We ran r2SCAN+rVV10 on a rearranged bare (0001)-oriented beta-Si₃N₄ surface after adsorbing 18.7 × 10¹⁴ H atoms/cm² (1.50 nm² surface cell) (remark: a rebuilt layer, which a real surface needn't reach) and found that its vacuum level shift relative to the unmodified surface, referenced to the electrostatic potential deep in the slab is -1.25 eV.